{"compound": "splitting of a free MnF3 molecule into neutral MnF2 and F fragments", "method": "B2GP-PLYP-D3(BJ)//ωB97X-D3(BJ)", "remark": "not checked against measurements", "bond dissociation energy at 0 K [eV]": 2.93}
{"compound": "gas-phase dissociation HfMeCl → HfCl + CH3", "method": "r2SCAN-D4//ωB97X-D3(BJ)", "remark": "not checked against measurements", "bond dissociation energy at 0 K [eV]": 3.09}